* diamond cubic Si (Fd3̄m), point defect Be_Si, charge -1, spin 1/2, about C3v symmetry, nucleus: Si with 4 Si at 2.36 to 2.38 Å, 5.77 Å from the atom with the most spin, mean of 3 alike: r²SCAN on HSE06 geometries (remark: probably depends on the cell's size; the isotropic part lacks core polarization) isotropic part of the ²⁹Si hyperfine tensor -13.6 MHz, axial spin-dipolar term b of the ²⁹Si A-tensor (A∥ = a_iso + 2b) -4.51 MHz